Simulation summary

| Crystal | System | Theory | Remark | Result |
|---|---|---|---|---|
| reaction Cu(CF3C(O)CC(CF3)O)(hfac)* → Cu(hfac)* + CF3C(O)CC(CF3)O* on Cu(111) | hfac: hexafluoroacetylacetonate | rev-vdW-DF2 | the saddle has no imaginary mode on a rigid slab | Cu-C distance in the transition state (breaking bond) 2.75 Å; net Bader charge on the adsorbate in the transition state -1.27 e; zero-point correction to the forward barrier 0.01 eV |
| HI* + O* → OH* + I* on the Si-terminated IrSi(011) surface (b < a < c) | - | optB88-vdW//rev-vdW-DF2 | the same calculation in rev-vdW-DF2 missed its lab check | activation barrier from the separately adsorbed reactants 0.14 eV |